Calculated properties

r2SCAN+rVV10 run on MgPd(111) (Pm-3m)/SrMoO4(001) (I41/a) stack (remark: this method failed a lab check: work of separation) finished: work of separation W_sep = 0.915 J m⁻²